Computed values

According to PBEsol ΔSCF on r2SCAN+rVV10 geometries, a surface Mo atom (bonded to O and 10 Mo, and to N of the adsorbate; 0.9 Å below the adsorbate-free surface's top heavy atom; one of 2 alike) beside reacted Hf(NEtMe)4 (split into C9H24HfN3 (on Mo and O) and C3H8N (on Mo)) on p(2×1)-O/Mo(110) (0.5 ML, threefold hollow) (coverage 0.55 × 10¹⁴ cm⁻²) (remark: its lab check passed, but had no case like this; other products may be lower) has a core-level Mo 3d5/2 binding energy (from the Fermi level, calibrated to one measured line) of 227.96 eV and a core-level Mo 3d5/2 binding-energy shift (relative to the substrate's own line) of 0.07 eV.